DFT results

When WMoS2Se2 (space group P3m1) (+1% biaxial strain in the (0001) plane) is calculated with PBE+D3(BJ), the perpendicular strain ε⊥ along the (0001) normal is -0.352 %.